DFT results

According to HSE06 on r2SCAN geometries, a Ga atom (neighbours O at 1.83, 1.84 and 1.86 Å; H at 1.59 Å; nearest metal Zn at 2.91 Å; 1.59 Å from the defect) at an O vacancy holding one H (charge -1; as H on metal; the missing O was bonded to 1 In, 1 Ga and 1 Zn; nearest metals Ga at 1.8 Å, Zn at 2.1 Å, In at 2.6 Å, Zn at 2.7 Å and Zn at 3.3 Å) in amorphous InGaZnO4 (remark: such values missed their lab check; a learned potential made the glass; it may ionize in a larger cell; metals trap two of the electrons, and in HSE06 such forms are almost never as stable as charge +1; includes a lasting rearrangement of the glass) has a quadrupole coupling C_Q of ⁷¹Ga of -12.6 MHz and a field-gradient asymmetry η of 0.73.